First-principles data

ωB97M-V//ωB97X-D3(BJ) predicts that the gas-phase dissociative ionization e⁻ + ZnEt(OiPr) → Zn(OiPr) + C2H5⁺ + 2 e⁻ (remark: not checked against measurements) has a thermochemical threshold energy at 0 K of 10.96 eV.